{"compound": "YIrO₄", "space_group": "No. 14", "method": "HSE06", "calculated direct gap Eg^dir [eV]": 1.30}
{"compound": "ZnCo₄Fe₆GeO₁₆", "space_group": "No. 8", "method": "r²SCAN+U", "incompressibility [GPa]": 179}
{"compound": "Mn₈CuAl₃B₈(110)", "space_group": "No. 10", "method": "r²SCAN", "specific surface energy [J m⁻²]": 2.08}
{"compound": "BePdF6", "space_group": "P21/c", "method": "r²SCAN", "F₂ release energy [eV per molecule]": 1.77, "first-step weight loss due to F₂ release [%]": 8.3}